PBE0@PBE gives a sheet of ordered W₀.₅Mo₀.₅S₂ [C2/m] (2 monolayers) an electron affinity of 3.5 eV.
LDA gives a (112̄0) slab of GaIn₂P₃ [P3m1] (8.1 Å thick film) an electron affinity of 4.2 eV.
PBE+D3(BJ) gives the (100) surface of Bi2O2S [I4/mmm] (7.6 Å film) an electron affinity of 3.2 eV.
r2SCAN gives a (112̄0) slab of CGe₄Si₃ [P3m1] (3.7 Å thick film) an electron affinity of 4.2 eV.
PBE gives a (110) film of GaAs (gallium arsenide) (thickness ≈ 10 Å, Sb substituted for the outermost As) an electron affinity of 4.1 eV.
PBE gives a (111) slab of diamond-cubic germanium (d_slab = 9.9 Å, hydrogen termination) an electron affinity of 3.8 eV.
AM05 predicts that a (112̄0) slab of silicon-XII (d_slab = 16.5 Å, hydrogen termination) has an electron affinity of 4.0 eV.
HSE06 gives a (101̄0) slab of wurtzite silicon carbide (d_slab = 16.0 Å, hydrogen termination) an electron affinity of 2.1 eV.
PBE predicts that a (101̄0) slab of wurtzite cadmium sulfide [P6₃mc] (7.2 Å thick film) has an electron affinity of 4.2 eV. Measurements on CdS (P63mc) find an electron affinity of 4.5 eV.
r2SCAN+D4 gives a (010) slab of AlAsGaP [Cm] (17.7 Å thick film) an electron affinity of 4.2 eV.
PBE gives a (100) slab of AsIn₃Sb₂ [Imm2] (6.9 Å thick film) an electron affinity of 4.3 eV.
HSE06 gives a sheet of Al₂GaIn₃Se₃Te₃ (remark: doubtful) an electron affinity of 4.0 eV.
LDA predicts that a sheet of ordered Sn₀.₅Ge₀.₅Se [P2₁/m] (2 monolayers) has an electron affinity of 4.3 eV.
LDA gives a (010) slab of Al₂GeO₇Si [Cm] (3.9 Å thick film) an electron affinity of 4.8 eV.
r2SCAN0+D4 predicts that the (010) surface of Cd3ZnO4 [C2/m] (8.2 Å film) (remark: doubtful: the step to a band edge, which was taken from another method's bands, may not hold here) has an electron affinity of 4.2 eV.
PBE predicts that a (111) slab of cubic calcium fluoride (12.5 Å thick film) has an electron affinity of 1.4 eV.